crystal	symmetry	theory	result
SrLaAuZn	F-43m	r2SCAN	4d-projected local density of states at the Fermi level per eV per strontium atom 0.51; 5d-projected local density of states at the Fermi level per eV per lanthanum atom 1.09; 4f-projected local density of states at the Fermi level per eV per lanthanum atom 0.14; 5d-projected local density of states at the Fermi level per eV per gold atom 0.089; 3d-projected local density of states at the Fermi level per eV per zinc atom 0.007
YPdP	P2₁/m	r2SCAN	E_f -1.37 eV per atom
VNi₅Pd₂	Pbam	r2SCAN	local magnetic moment on V -0.78 Bohr magnetons; local magnetic moment on Pd 0.12 Bohr magnetons
KTbCr₂O₈	P2₁2₁2₁	r2SCAN	energy separation ΔE to the next valence band 0.00 eV
Rb2NiCo2S4	Fmmm	r2SCAN	volume per atom 22.2 Å³ per atom
Rb₂CeErSe₄	P2/m	r2SCAN+rVV10	E_f -2.02 eV per atom
Ti₆Bi₂As	P-62m	r2SCAN	Fermi-level density of states 0.85 per eV per atom
H2ICl2	C2/c	r2SCAN+rVV10	average Bader volume of H 4.2 Å3; average Bader volume of I 45.3 Å3; average Bader volume of Cl 35.1 Å3